Computed values

At the DFT (PBEsol) level, Ru4Co2PdNi [Amm2] shows a density of states within about 0.2 eV of the Fermi level of 1.320 states/eV per atom, a spin polarisation near the Fermi level of -1.90 % and a largest spin moment on one atom of 1.142 μB.

At the DFT (PBEsol) level, Rb2Cd2PBi [No. 99] shows a formation energy of -0.3 eV per atom.

At the hybrid DFT (HSE06) level, HgHF [No. 129] shows a calculated band gap of 0.0 eV.

At the SCAN level, PbGe3 [No. 115] shows a density of states within about 0.2 eV of the Fermi level of 0.103 states/eV per atom.

At the DFT (PBEsol) level, PuPd2Si2 [No. 139] (+2.4% (110) biaxial strain, out-of-plane dimension fixed) shows a net magnetic moment of 0.0 μB per atom.

At the DFT (LDA) level, C4H10N2S4 [No. 14] (shear strain of +4.5% between the [010] and [001] directions) shows a mean electron effective mass of 1.32 electron masses.

At the DFT (PBEsol) level, L12 FePt3 [Pm-3m] (at 5 GPa) (remark: not the ground state) shows a density of states within about 0.2 eV of the Fermi level of 1.181 states/eV per atom, a mean Fermi velocity of 3.092 10⁵ m/s, a spin polarisation near the Fermi level of -41.19 % and a largest spin moment on one atom of 3.133 μB. Experimentally, FePt3 (Cu3Au type, Pm-3m) at ambient pressure has an ordered moment of 3.3 μB (for Fe, atomically ordered, neutron diffraction).

According to WC, Ni4AuIn [No. 12] (at 2.5 GPa) has a calculated band gap of 0.0 eV.

According to DFT (r2SCAN), TaCu2Al5 [I4/mmm] has a density of states within about 0.2 eV of the Fermi level of 0.350 states/eV per atom, a shear modulus (Hill average) of 57.66 GPa, a Young's modulus (Hill average) of 151.1 GPa, an elastic constant C11 of 216.9 GPa, an elastic constant C12 of 77.37 GPa and an elastic constant C13 of 123.4 GPa.

According to DFT (LDA), V4AuAlSi2 [P-6m2] has a formation energy of 0.1 eV per atom.

According to DFT (PBEsol), CdCu7O8 [No. 156] (-0.5% biaxial strain parallel to (0001)) has a volume of 12 Å³ per atom.

At the DFT (PBEsol) level, PtCu5Al6 [No. 65] shows a volume of 13 Å³ per atom.